tetragonal ordered CuIn0.5Ga0.5Te2 (space group I-42m, No. 121) by r²SCAN → ΔEf -0.35 eV per atom
Mg2CdSe3 (space group Cmc21) by DD-RSH-CAM with spin-orbit coupling → computed band gap Eg 3.63 eV